Simulation summary

DFT-r2SCAN gives Y2Ni2Zn3 in C2/m a Ni–Zn nearest-neighbor distance of 2.45 angstrom and an Y–Ni nearest-neighbor distance of 2.73 angstrom.

DFT-r2SCAN gives YSc3Al8 in P3m1 a nearest-neighbour spacing d(Al–Al) of 2.63 angstrom, a Sc–Al nearest-neighbor distance of 3.13 angstrom and an Y–Al nearest-neighbor distance of 3.16 angstrom.

DFT-r2SCAN gives Mg₂Ir₃PtSi₄ in No. 115 an Ir–Si nearest-neighbor distance of 2.35 angstrom, a Pt–Si nearest-neighbor distance of 2.41 angstrom and a Mg–Ir nearest-neighbor distance of 2.99 angstrom.

DFT-r2SCAN gives La2ThPN5 in I4/mcm a P–N nearest-neighbor distance of 1.65 angstrom, a La–N nearest-neighbor distance of 2.49 angstrom and a Th–N nearest-neighbor distance of 2.76 angstrom.

r2SCAN+rVV10 predicts that Fr₂RbNbTe₄ in No. 121 has a Nb–Te nearest-neighbor distance of 2.63 angstrom, a Rb–Te nearest-neighbor distance of 3.55 angstrom and a Fr–Te nearest-neighbor distance of 3.78 angstrom.

DFT-r2SCAN predicts that BiBSe₃O₉ in No. 14 has a B–O nearest-neighbor distance of 1.45 angstrom, a Se–O nearest-neighbor distance of 1.64 angstrom and a Bi–O nearest-neighbor distance of 2.28 angstrom.

DFT-r2SCAN predicts that LaPt₂Cu₃ in No. 65 has a nearest-neighbour spacing d(Cu–Cu) of 2.45 angstrom, a Pt–Cu nearest-neighbor distance of 2.59 angstrom and a La–Cu nearest-neighbor distance of 3.01 angstrom.

r2SCAN+U+rVV10 predicts that Tl4VBr7 in C2/m has a V–Br nearest-neighbor distance of 2.53 angstrom and a Tl–Br nearest-neighbor distance of 2.98 angstrom.